According to HSEsol, a neutral Cd vacancy (site 1 of 3) in Mg2Cd3Se2Te3 (space group Imm2) (30-atom cell) (remark: doubtful: the moment doesn't fit the electron count, so bands are partly filled on this k-mesh) has a theoretical widest gap near the Fermi level of 1.128 eV, a theoretical gap between filled and empty levels of 0.000 eV, a net spin moment of the cell of 1.5 μB and a largest spin moment on one atom of 0.290 μB. At the SCAN+rVV10 level, Cu2SiTe3 (space group Fdd2) (remark: doubtful: it includes the strain energy of another functional's geometry) shows a formation energy of -0.06 eV per atom. At the SevenNet-0 (machine-learned potential) level, GdIr2Ti2 (space group Fmmm) (remark: doubtful: it relaxed to a cell whose proportions differ from the given one's by over 8%) shows an elastic constant C44 of 42.67 GPa, a Poisson's ratio (Hill average) of 0.391, a longitudinal speed of sound in a polycrystal of 4.184 km/s, a transverse speed of sound in a polycrystal of 1.774 km/s and an elastic Debye temperature of 222.5 K. According to GGA-PBEsol, the CoNi4(001) surface (space group I4/m) (t_film = 5.2 Å) has a net magnetic moment of 0.94 μB per atom. According to HSE06 hybrid DFT, a calcium substitutional on lanthanum (Ca_{La}) (next to 8 Ge and 4 Pt) in Ge3La2Pt (space group Pmm2) (1/8 substitution) has a substitution energy of 0.96 eV. According to AM05, Ga2Mg3PdY3 (space group P31m) has a density of states within about 0.4 eV of the Fermi level of 0.737 states/eV per atom. At the HSEsol level, a (0001) film of Ge3N4 (about 8 Å thick, with As for the outermost N) shows an ionization potential of 6.41 eV. At the HSE06 hybrid DFT level, a nitrogen substitutional on oxygen (N_{O}) (site 3 of 6) in alpha-CuI2O6 (1/24 substitution) shows a theoretical gap between filled and empty levels of 2.542 eV, a net spin moment of the cell of 5 μB and a largest spin moment on one atom of 0.770 μB. According to PET-OMat-S (machine-learned potential), ordered GaP0.4Sb0.6 (space group Imm2) has a formation energy of -0.21 eV per atom. At the TASK level, a silicon substitutional on phosphorus (Si_{P}) in AgO7P2Sc (space group C2) (1/6 substitution) shows a net spin moment of the cell of 1 μB and a largest spin moment on one atom of 0.252 μB. According to r2SCAN meta-GGA, a vanadium substitutional on manganese in β-Al9Mn3Si (1/6 substitution) has a substitution energy of 0.21 eV. At the r²SCAN+D3(BJ)+SOC level, neutral hydrogen at an interstitial site (H_{i}) in Cd5S5TeZn (space group Cm) (36-atom simulation cell, with respect to the elemental phases) (remark: doubtful: it includes the strain energy of another functional's geometry) shows a formation energy of 1.90 eV. At the HSE06 hybrid DFT level, a nitrogen substitutional on oxygen (N_{O}) in AuBaO2 (space group P63/mmc) (1/16 substitution) (remark: doubtful: the cells may be in different spin or electronic states, so their differences needn't come from the stated change) shows a substitution energy of 3.43 eV. At the optPBE-vdW level, Cl substituting for O (3-fold site) in a sheet of MnTeMoO6 (1 in 24) (remark: not the ground state; doubtful) shows an ionization potential of 5.30 eV. According to HSE06 hybrid DFT, AlCuNSr (space group P4/nmm) has a theoretical band gap of 0.00 eV. According to PBEsol+SOC, B2FeNb2 (space group P4/mbm) has a net magnetic moment of 0.34 μB per atom. According to PET-OMat-S (machine-learned potential), Al3Co5Fe4 (space group Imm2) has a shear modulus (Hill average) of 102.3 GPa, a Young's modulus (Hill average) of 262.5 GPa, a highest zone-centre vibration of the computed cell of 364.8 cm⁻¹, an energy of mixing from Fe3Al and Co3Al in the Fm-3m structure of -125.1 meV/atom, a Poisson's ratio (Hill average) of 0.283 and a longitudinal speed of sound in a polycrystal of 6.852 km/s. According to HSE06 hybrid DFT, the Fe3Ni2(001) surface (space group Pmna) (t_film = 11.3 Å) has a net magnetic moment of 2.11 μB per atom. According to r2SCAN meta-GGA, a palladium substitutional on iridium (Pd_{Ir}) (next to 12 Ir) in Ir7Mo (space group Fm-3m) (1/28 substitution) has a density of states within about 0.4 eV of the Fermi level of 0.764 states/eV per atom. According to DFT-LDA, the Cu2La3Zn7(100) surface (space group C2/m) (t_film = 4.4 Å) has a work function of 3.41 eV. According to MVS, the Mg5Sc3(100) surface (space group I4/mmm) (t_film = 12.6 Å) has a theoretical band gap of 0.00 eV. At the MS2 level, a two-dimensional structure of I4LiSc (space group C2/m) (4 layers thick) (remark: doubtful) shows a mean electron effective mass of 0.82 electron masses. At the HSE12 level, In3Sn5 (space group Pmmm) shows a density of states within about 0.4 eV of the Fermi level of 0.435 states/eV per atom. At the HISS level, the ordered Sc0.2In0.8N(010) surface (space group Cm) (t_film = 7.0 Å) shows an electron affinity of 3.54 eV. At the MACE-MPA-0 (machine-learned potential) level, Na substituting for Cr in TaCr2 (space group Fd-3m) (1 in 16) shows a substitution energy of 4.66 eV. According to r2SCAN meta-GGA, a titanium substitutional on hafnium (Ti_{Hf}) in BiHfMg (space group I4/mmm) (1/10 substitution) has a density of states within about 0.4 eV of the Fermi level of 0.431 states/eV per atom. At the HSE06 hybrid DFT level, Ga substituting for B (4-fold site) in KB3H8 (space group Cmcm) (1 in 12) shows a theoretical widest gap near the Fermi level of 6.866 eV and a theoretical gap between filled and empty levels of 6.866 eV. At the HSE06 hybrid DFT level, HfK2Li2Se4 (space group C2/m) shows a shortest distance between two atoms of 2.465 Å. At the v2-sregTM level, a neutral aluminum vacancy (V_{Al}) in AgAl (space group Pmmn) (cell size N_atoms = 32) shows a density of states within about 0.4 eV of the Fermi level of 0.273 states/eV per atom. At the HSE06 hybrid DFT level, the Fe5Sn(10-10) surface (space group P-3m1) (t_film = 14.2 Å) shows a theoretical band gap of 0.00 eV. At the HSE03+SOC level, the GaInZn(001) surface (space group C2/m) (t_film = 11.9 Å) shows a theoretical band gap of 0.00 eV. According to rev-vdW-DF2, Hf2Se6Ta (space group R-3) has a volume of 23.6 Å³ per atom.